hexagonal calcium iridate (CaIrO3) in P6_322, Ga_Ir, 1/6 substitution | LDA (remark: doubtful: it includes the strain energy of another functional's geometry) | substitution energy: -2.21 eV
hexagonal Hf5Ge3 in P6_3/mcm, Mg_Hf (15-fold site), 1/20 substitution | SevenNet-0 (machine-learned potential) | substitution energy: 0.90 eV
orthorhombic RhGeTe in Pbca, Bi_Te, 1/8 substitution | optB88-vdW (remark: doubtful: it includes the strain energy of another functional's geometry) | substitution energy: 0.97 eV
orthorhombic Ba3CaTe4 in Cmmm, Cl_Te (next to 5 Ba and 1 Ca), 1/16 substitution | PET-OMat-S (machine-learned potential) | substitution energy: -0.90 eV
monoclinic Zn6SeTe5 in Cm, Hg_Zn (site 3 of 6), 1/18 substitution | HSE06 (remark: doubtful: it includes the strain energy of another functional's geometry) | substitution energy: 0.86 eV
B1 niobium carbide, Al_Nb, 1/27 substitution | SOGGA (remark: doubtful: it includes the strain energy of another functional's geometry) | substitution energy: 1.81 eV
hexagonal Mg3Zr4 in P6_3/m, Sn_Mg, 1/12 substitution | HSE06 | substitution energy: -1.25 eV
tetragonal Sr4Bi2Sb in I-42d, Si_Sb, 1/4 substitution | r2SCAN | substitution energy: 2.61 eV
Nb10Si7 in P-31m, As substituting for Si (6-fold site), 1 in 14 | mBEEF (remark: doubtful: it includes the strain energy of another functional's geometry) | substitution energy: -0.25 eV
orthorhombic In3Ga3As4Sb2 in Pmm2, P_Sb (next to 4 In), 1/4 substitution | r2SCAN+D3(BJ) | substitution energy: -0.57 eV
tetragonal PtCu3 in I4/mmm, Au_Cu (site 2 of 2), 1/24 substitution | r2SCAN+SOC (remark: doubtful: it includes the strain energy of another functional's geometry) | substitution energy: 0.37 eV
tetragonal BaPdAlSi2 in I-4m2, K_Ba, 1/5 substitution | PBEsol | substitution energy: 1.78 eV
In3Ga3Se8 in R-3m, Cl substituting for Se (next to 2 Ga and 2 In), 1 in 16 | r2SCAN+D3(BJ)-ATM+SOC (remark: doubtful: it includes the strain energy of another functional's geometry) | substitution energy: -0.14 eV
hexagonal Ti2PtPdGa2 in P-6m2, Al_Ga (next to 3 Pd, 2 Pt and 6 Ti), 1/12 substitution | r2SCAN+SOC (remark: doubtful: it includes the strain energy of another functional's geometry) | substitution energy: -0.17 eV
orthorhombic RuCo2Ni in Pmm2, Mn_Co (next to 6 Co, 2 Ni and 4 Ru), 1/16 substitution | MACE-MPA-0 (machine-learned potential) | substitution energy: -0.19 eV
tetragonal TiPtAl5 in P4/mmm, Si_Al (12-fold site), 1/20 substitution | mBEEF | substitution energy: 0.81 eV
Zr2InN MAX phase, Sc_Zr, 1/16 substitution | PET-OMAD-S (machine-learned potential) | substitution energy: -0.29 eV
orthorhombic LiLaGe2 in Pnma, Al_Ge (4-fold site), 1/16 substitution | MACE-MPA-0 (machine-learned potential) | substitution energy: 0.71 eV
cubic In3GaBi4 in P-43m, Sn_Ga, 1/4 substitution | PBEsol | substitution energy: -0.15 eV
monoclinic ZrTaSn2S8 in P2/m, Sb_Sn (site 2 of 2), 1/4 substitution | r2SCAN (remark: doubtful: it includes the strain energy of another functional's geometry) | substitution energy: 1.21 eV
CsCl-type TiRu, Be_Ru, 1/16 substitution | PBEsol | substitution energy: 1.47 eV
monoclinic Pd3InSn2 in C2/m, Ga_In, 1/6 substitution | PBEsol | substitution energy: -0.05 eV
Mg3Ru2Ga3 in P-62m, Ni substituting for Ru, 1 in 6 | r2SCAN | substitution energy: 0.16 eV
monoclinic Cd5STe4 in Cm, Li_Cd (site 1 of 5), 1/15 substitution | r2SCAN (remark: doubtful) | substitution energy: -0.13 eV